Task: estimate the transition-state theory on rev-vdW-DF2//r²SCAN+rVV10 result for the reaction N-H* + Mo(NtBu)2(NMe2)2 → N-Mo(NtBu)2(NMe2)* + HNMe2 (Mo(NtBu)2(NMe2)2 = bis(tert-butylimido)bis(dimethylamido)molybdenum) at a full inhibitor layer of acetylacetone (enol) (bound by Hacac + NH2* → C5H7O2* + NH3; 3.4 per nm²), less one molecule per cell, on a-Si3N4 slab terminated by NH2 (4.3 nm⁻²) and NH (4.3 nm⁻²) (lateral cell area 1.16 nm², under 10 Pa of gas) (remark: not checked against measurements; crowded by its periodic images; from a constrained structure, not a true saddle; its edge-sharing tetrahedra may be unusually reactive; one patch of a glass that a learned potential made; the slab has a lower form; with estimated vibrations).
Answer: lg(r_net / s⁻¹) per site, competing pathways excluded, T = 150 °C -37.0, lg(r_net / s⁻¹) per site, competing pathways excluded, T = 250 °C -30.9 and lg(r_net / s⁻¹) per site, competing pathways excluded, T = 350 °C -26.8